Calculated properties

| crystal | system | functional | remark | standard Gibbs energy change (ΔG°, 25 °C) [kJ mol⁻¹] |
|---|---|---|---|---|
| aqueous conversion of [Mn(SO4)(H2O)5]⁺ (octahedral, quintet, ligand bound by 1 sulfuryl O) to [Mn(HSO4)(OH)(H2O)4]⁺ (octahedral, quintet, ligand bound by 1 sulfuryl O, protonated at sulfuryl O) | balanced by liquid water; ligand, in any protonation state: sulfate | PBE0-D3(BJ)/SMD//B3LYP-D4 with no outer waters | not checked against measurements | 2.9 |